Simulation summary

With DFT-PBE, we obtain for ZnCO$_{3}$ (space group No. 167) (using the CdCO$_{3}$ cell parameters) a hole mass (harmonic mean over directions) of 2.319 m_e.
Calculations on ReC$_{2}$ (space group No. 194) with PET-OMAD-S (machine-learned potential) yield a lowest optical phonon at the zone centre (negative if imaginary) of -186.1 cm⁻¹.
With DFT (LDA), we obtain for MgZnO$_{2}$ (space group No. 156) (biaxially strained by -0.75% in the (0001) plane) an energy relative to the unstrained cell of 0.922 meV/atom and a mean in-plane stress, positive in tension of -1.729 GPa.
With DFT-PBEsol, we obtain for Sc$_{2}$SbP (space group No. 123) a bulk modulus of 85 GPa.
Calculations on rutile-type RuO$_{2}$ with DFT-PBEsol yield a phonon-limited resistivity at 300 K of 39.6 μΩ cm. As measured, RuO2 (P42/mnm) has a resistivity of 35.2 μΩ cm (rutile, 300 K).
Calculations on Heusler YAu$_{2}$In (space group No. 225) with PET-OMAD-S (machine-learned potential) yield a shear modulus (Hill average) of 25.55 GPa, a Young's modulus (Hill average) of 70.62 GPa, an elastic constant C11 of 120.5 GPa, an elastic constant C12 of 89.71 GPa, an elastic constant C44 of 35.89 GPa and a Poisson's ratio (Hill average) of 0.382.
Calculations on TaNbN (space group P3m1) with DFT (r2SCAN) yield a volume of 13.5 Å³/atom.
Calculations on wurtzite ZnO (uniaxial [0001] strain of +0.75%) with vdW-DF-cx yield an energy relative to the unstrained cell of 0.247 meV/atom and a uniaxial stress, positive in tension of 1.065 GPa.
With DFT-PBEsol, we obtain for c-BP (biaxially strained by +0.75% in the (110) plane) a Poisson's ratio (Hill average) of 0.126, a longitudinal speed of sound in a polycrystal of 11.24 km/s, a transverse speed of sound in a polycrystal of 7.353 km/s and an elastic Debye temperature of 1057 K. Measurements on unstrained BP (F-43m) find a Poisson's ratio of 0.19. Measurements on unstrained BP (zincblende, F-43m) find a Debye temperature of 1025 K.
Calculations on rocksalt CaO (space group No. 225) (uniaxial [001] strain of -1.5%) with HSE06@PBE yield a calculated band gap of 5.54 eV. In experiments on unstrained CaO (Fm-3m), the band gap is 6.9 eV (direct, from optical data).
Calculations on MoW$_{2}$ (space group No. 71) with DFT (r2SCAN) yield a volume of 16.2 Å³/atom.
Calculations on rocksalt MgO (uniaxial [001] strain of +1.6%) with GW (G0W0 from PBE) yield a calculated band gap of 7.08 eV. In the lab, unstrained MgO (rock-salt, Fm-3m) shows a band gap of 7.8 eV (approximate).
With DFT-PBE, we obtain for A15 Mo$_{3}$Ge (space group No. 223) (using the Mo$_{3}$Si cell parameters) (remark: doubtful) a density of states within about 0.2 eV of the Fermi level of 0.420 states/eV per atom.
With DFT (LDA), we obtain for zinc-blende AlAs (space group F-43m) (+1% uniaxial strain along [001]) a hole mass (harmonic mean over directions) of 0.221 m_e.
Calculations on H-phase Ti$_{2}$AlC (biaxially strained by -1.5% in the (0001) plane) with CHGNet 0.3.0 (machine-learned potential) yield an energy relative to the unstrained cell of 4.570 meV/atom and a mean in-plane stress, positive in tension of -3.455 GPa.
With SevenNet-0 (machine-learned potential), we obtain for Nb2TiC3 (space group P-3m1) a shear modulus (Hill average) of 131.3 GPa, a Young's modulus (Hill average) of 341.0 GPa, an elastic constant C11 of 450.4 GPa, an elastic constant C12 of 184.8 GPa, an elastic constant C13 of 214.8 GPa and an elastic constant C33 of 403.1 GPa.